Simulation summary

formula; space group; system; theory; valence band maximum below the vacuum level [eV]
MgZnSSe; P3m1; (11-20) surface, 10.0 Å film; r2SCAN meta-GGA; 6.26
CuBS2; I-42d; (110) surface, 3.5 Å film; DFT (PBE); 5.83
hexagonal Y2O2S; P-3m1; (11-20) surface, 3.8 Å film; DFT-LDA; 5.24
ordered CdS0.5Se0.5; P4/mmm, No. 123; (110)-oriented surface, film 11.1 angstroms in thickness; r2SCAN+rVV10; 5.36